First-principles data

hybrid DFT (HSE06) gives a random alloy of Hg0.371Mg0.629Te (space group #216) a computed band-gap energy (incl. SOC) of 1.55 eV and a computed band-gap bowing of 1.10 eV.
hybrid DFT (HSE06) gives a random alloy of In0.889Al0.111As (space group #216) a computed band-gap energy (incl. SOC) of 0.57 eV and a computed band-gap bowing of 0.33 eV.